Calculated properties

amorphous phase of InGaZnO₄, reaction Zn-O + H2 → Zn-H + H-O of one molecule with one Zn-O bond, at a representative 2.06 Å Zn–O bond, attacked Zn coordinated by 5 O, leaving O by 2 Zn and 2 In at 84°, 115° and 138° to the bond by r2SCAN+rVV10 (remark: a learned potential made the glass) => zero-point correction to the energy of the molecule beside the bond before it reacts (relative to the free gas and the empty glass) 0.17 eV
amorphous phase of As₂Se₃, reaction As-Se + NH3 → As-NH2 + H-Se of one molecule with one As-Se bond, breaking one 2.46 Å bond, chosen for its low saddle-point energy, between an attacked As with 3 Se ligands and a leaving Se linking 2 As at an angle of 91° by r2SCAN+rVV10 (remark: a learned potential made the glass) => zero-point correction to the energy of the molecule beside the bond before it reacts (relative to the free gas and the empty glass) 0.06 eV, zero-point correction to the transition-state energy (relative to the free gas and the empty glass) -0.06 eV, zero-point correction to the reaction energy (from the free gas and the empty glass) -0.03 eV